DFT results

According to HSE06, LiSc(BH4)4 [Ccc2] has a calculated energy gap of 6.16 eV.